Simulation summary

Compound	Space group	Case	Theory	Remark	Result
barium titanium tin oxide Ba$_2$TiSnO$_6$	P4/mmm, no. 123	-	LDA	-	electron effective mass 0.40 electron masses
titanium niobium silicide TiNbSi$_4$	P2$_1$/m, no. 11	-	WC	doubtful: it includes the strain energy of another functional's geometry	formation energy -0.5 eV per atom
WMo3Se8	P-6m2	+1% uniaxial strain along [1-100]	PET-MAD-S 1.6+D3(BJ) (machine-learned potential)	-	energy relative to the unstrained cell 1.052 meV/atom; uniaxial stress, positive in tension 1.607 GPa
Ca$_2$PCl	P3m1, no. 156	-	LDA	without LO-TO splitting	highest zone-center phonon 280 cm⁻¹